r²SCAN predicts that oxygen vacancy (V_O) close to the interface between amorphous ZrO2 and amorphous Al2O3 (5.4 Å from interface 1 in a-ZrO2, coordinated by 3 Zr) (remark: one site in one model; the glass itself may hold the carrier; a lower structure may be missing; the same calculation in HSE06 missed its lab check) has a +2/0 CTL referenced to the VBM of amorphous ZrO2 of 3.33 eV.